Computed values

Q: What does PBE+D3(BJ) give for MoTaS4 [P-6m2, hexagonal]?
A: The D(E) averaged from about 0.4 eV below to about 0.4 eV above E_F is 0.332 states/eV per atom.

Task: estimate the DFT (LDA) result for C49 TiSi2(001) [Cmcm, orthorhombic] (8.9 Å thick film) (remark: doubtful).
Answer: D(E) averaged from about 0.2 eV below to about 0.2 eV above E_F 0.350 states/eV per atom

Task: estimate the DFT (PBEsol) result for MgNiO2(11-20) [R-3m, rhombohedral] (8.9 Å thick film).
Answer: average nearest-neighbor distance 2.020 Å, height difference between the highest and lowest nuclei in the film 7.289 Å and min. internuclear distance 1.942 Å

Q: What does r²SCAN+D3(BJ) give for substitutional Cl on the S site (Cl_S) in 1T-HfS2 (on 1 of 18 sublattice sites)?
A: The substitutional energy is 0.00 eV.